Calculated properties

Sr3Hf2PbO9 [P-3m1]
functional: GGA-PBEsol
effective mass of electrons: 0.46 m0

Hf2ZrS3Se3 [P3m1], +1.5% biaxial strain in the (0001) plane
functional: r²SCAN+D3(BJ)
effective mass of electrons: 0.55 m0

ordered W0.5Mo0.5O2, 2D sheet
functional: GGA-PBE
effective mass of electrons: 0.42 m0

Zn3S2Se [P3m1], +1.2% biaxial strain in the (11-20) plane
functional: DFT-LDA
effective mass of electrons: 0.12 m0

ordered AlSe0.5S0.5 [R3m]
functional: PBE+D3(BJ)
effective mass of electrons: 0.47 m0

YInAlGaO6 [R3], +1% biaxial strain in the (0001) plane, other dimensions held
functional: r²SCAN+D3(BJ)-ATM
effective mass of electrons: 0.35 m0

pyrite-type SnO2 [Pa-3], at 8 GPa
functional: GGA-PBE
effective mass of electrons: 0.14 m0
measured: SnO2 (P42/mnm) at ambient pressure: electron mass 0.3 m_e (density-of-states)

strontium hafnium titanium oxide (Sr2HfTiO6) [Pmm2], -1.5% biaxial strain in the (010) plane
functional: r²SCAN+rVV10
remark: doubtful
effective mass of electrons: 0.94 m0

KAs4O6I [P6/mmm], +1.5% biaxial strain in the (0001) plane
functional: SCAN
effective mass of electrons: 0.36 m0

CdSnO3 [Cm], +1% biaxial strain in the (100) plane
functional: GGA-PBE
effective mass of electrons: 0.10 m0

Cs2FeCdGe6N6 [Fm-3m]
functional: DFT-LDA
effective mass of electrons: 0.72 m0

ZnCd3Se4 [P-43m]
functional: PBE+D3
effective mass of electrons: 0.07 m0

K3BaSe2Br [P4/mmm]
functional: DFT-LDA
effective mass of electrons: 0.31 m0

ordered Hg0.25Zn0.75S [P3m1], -1.5% biaxial strain in the (0001) plane
functional: GGA-PBEsol
effective mass of electrons: 0.11 m0

h-boron nitride [P63/mmc], +2% biaxial strain in the (0001) plane
functional: BLYP
effective mass of electrons: 0.53 m0

cubic lanthanum aluminate
functional: GGA-PBEsol
effective mass of electrons: 0.56 m0